According to DFT (r2SCAN), a (100)-oriented surface of LiTmW2O8 in P2/c has a surface energy σ of 0.49 J m⁻².
At the DFT (r2SCAN) level, the (211) surface of famatinite-type InGa3P4 in I-42m shows a surface energy σ of 0.99 J m⁻².
According to DFT (r2SCAN), a (110)-oriented surface of Ag2PbS3 in Cmc2_1 has a surface energy σ of 0.08 J m⁻².
According to DFT (r2SCAN), a (01-12)-oriented surface of HfMoC2 in R3m has a surface energy σ of 2.75 J m⁻².
At the DFT (r2SCAN) level, a (210)-oriented surface of BiRhTe in P2_13 shows a surface energy σ of 0.97 J m⁻².
At the DFT (r2SCAN) level, a (110)-oriented surface of Ag2ZnSnS4 in I-42m shows a surface energy σ of 0.47 J m⁻².
At the DFT (r2SCAN) level, a (101)-oriented surface of monoclinic LaPt2Ge2 in P2_1/c shows a surface energy σ of 1.22 J m⁻².
At the DFT (r2SCAN) level, the (331) surface of WTc2Si in Fm-3m shows a surface energy σ of 2.94 J m⁻².